Crystal; Case; Method; Remark; Thermodynamically stable charge state across the entire band gap of Ge [e]
Ge dangling bond (backed by three O) with added NH2 near the interface of GeO2 on Ge(001); 3.6 Å deep in a-GeO₂, measured from interface 2; HISS; "one site in one model; shallow levels aren't counted; a lower structure may be missing"; 0.00